Calculated properties

compound	space group	theory	remark	mixing energy relative to MgIn₂Sb and MgIn₂As in the Cm structure [meV per atom]
Mg₄In₈Sb₃As	Cm	DFT-PBEsol	doubtful: the cell and its end members may not have kept one structure	3.750